Calculated properties

AlN in the flat-layer P6_3/mmc-type hexagonal structure (planarity imposed), 16.7% of cation sites occupied by La, zero external stress, random alloy modelled by one Al40La8N48 SQS | HSE06 on r2SCAN+rVV10 geometries (remark: this method missed its lab check) | computed energy gap (counting any defect levels): 2.9 eV